DFT results

Q: What does HSE06 give for Ni2Ge (No. 194) ((0001)-plane biaxial strain: -1%)?
A: The frequency of the lowest Γ-point optical mode (negative values denote imaginary frequencies) is 93.13 cm⁻¹.

Task: estimate the r2SCAN result for Sr2Au3Ge (No. 166) ((0001)-plane biaxial strain: +1.5%).
Answer: frequency of the lowest Γ-point optical mode (negative values denote imaginary frequencies) 33.11 cm⁻¹

Q: What does PBEsol give for Sr3Au2Mg2P4 (P-3m1) (on the lattice of Sr3Ag2Mg2P4)?
A: The frequency of the lowest Γ-point optical mode (negative values denote imaginary frequencies) is 47.29 cm⁻¹.

Task: estimate the PET-OMat-S (machine-learned potential) result for Zr6GaSi (No. 187).
Answer: frequency of the lowest Γ-point optical mode (negative values denote imaginary frequencies) 65.72 cm⁻¹

Q: What does MACE-MPA-0 (machine-learned potential) give for TaIr (No. 63)?
A: The frequency of the lowest Γ-point optical mode (negative values denote imaginary frequencies) is 74.83 cm⁻¹.

Task: estimate the PET-OMat-S (machine-learned potential) result for Sr2MnSO6 (No. 225) (remark: not the ground state).
Answer: frequency of the lowest Γ-point optical mode (negative values denote imaginary frequencies) 68.79 cm⁻¹

Task: estimate the HSE06 result for rhombohedral Bi.
Answer: frequency of the lowest Γ-point optical mode (negative values denote imaginary frequencies) 92.43 cm⁻¹

Q: What does r2SCAN give for ZrNi2Si2 (I4/mmm) (-2.25% biaxial strain in the (110) plane)?
A: The frequency of the lowest Γ-point optical mode (negative values denote imaginary frequencies) is 160.1 cm⁻¹.